The Al_Hf–Al_Hf complex in HfO₂ in Pca2₁, #29 (charge -1, spin 1/2, about C1 symmetry, nucleus: Hf with 7 O at 2.03 to 2.30 Å, 2.2 Å from the atom with the most spin) was studied in DFT-HSE06 (remark: this charge is never the stable one; the electron may be partly the host's own; the isotropic part lacks core polarization), where its isotropic hyperfine coupling constant of ¹⁷⁷Hf equals -11.5 MHz and its ¹⁷⁷Hf anisotropic hyperfine parameter b (A∥ = a + 2b) equals -0.38 MHz.